DFT results

HZO [P-1], C_Zr defect, ordered alloy by G₀W₀@r2SCAN + r2SCAN relaxation energies (remark: a charge may not be stable; the host's gap may be too narrow; not converged with the cell's size; not checked against measurements) => (1−/2−) CTL above the VBM 4.75 eV
CuAu-ordered GaAlAs2 [P-4m2], Na_Ga defect, ordered alloy by DD-RSH-CAM (remark: may be too deep) => (0/1−) CTL above the VBM 0.37 eV, (0/1−) CTL below the CBM 1.66 eV, (1−/2−) CTL above the VBM 0.81 eV, (1−/2−) CTL below the CBM 1.23 eV
HfO2 [P42/nmc], B on O's site by HSE06 (remark: an unsure finite-size correction; the host's gap may be too narrow) => (5+/3−) CTL above the VBM 4.56 eV, (5+/3−) CTL below the CBM 1.76 eV
Al adatom on free-standing monolayer GaSe by dielectric-dependent range-separated hybrid r2SCAN (remark: one charge is never the lowest in HSE06 (negative U); such values missed their lab check) => (1+/0) CTL above the VBM 2.62 eV, (1+/0) CTL below the CBM 1.11 eV, ε(+1/0) − E_vac -4.17 eV, (0/1−) CTL above the VBM 2.62 eV, (0/1−) CTL below the CBM 1.12 eV, ε(0/-1) − E_vac -4.18 eV
an adatom of Si on free-standing monolayer 2H-MoS2 by dielectric-dependent range-separated hybrid r2SCAN (remark: such values missed their lab check) => (0/1−) CTL above the VBM 2.85 eV, (0/1−) CTL below the CBM -0.09 eV, ε(0/-1) − E_vac -3.81 eV
wurtzite AlN [P63mc], Fe on Al's site by r2SCAN with HSE06 band edges (remark: less sure for a partly filled d or f shell; the host's gap may be too narrow; this method missed its lab check) => (2+/1+) CTL above the VBM 0.33 eV, (2+/1+) CTL below the CBM 5.27 eV, (1+/0) CTL above the VBM 0.97 eV, (1+/0) CTL below the CBM 4.63 eV, (0/1−) CTL above the VBM 3.72 eV, (0/1−) CTL below the CBM 1.88 eV; vs experimental value: AlN (P63mc): defect level above the valence band = 3 eV (polycrystal, for Fe, acceptor, (-/0) transition, Al site, PL excitation spectroscopy), defect level above the valence band = 3 eV (polycrystal, for Fe, acceptor, (-/0) transition, photoluminescence excitation spectroscopy)
alpha-quartz SiO2 [P3221], vanadium (V, which isn't a vacancy) on Si's site, net spin 1 μB at charge 0 and 2 μB at charge -1 by r²SCAN (remark: this method missed its lab check) => (0/1−) CTL above the VBM 4.36 eV, (0/1−) CTL below the CBM 2.25 eV
monoclinic ZrO2 [P21/c], Ru on Zr's site, net spin 0 μB at charge -2 and 1 μB at charge -3 by HSE06 (remark: one charge is never the lowest (negative U)) => (2−/3−) CTL above the VBM 4.93 eV, (2−/3−) CTL below the CBM 0.36 eV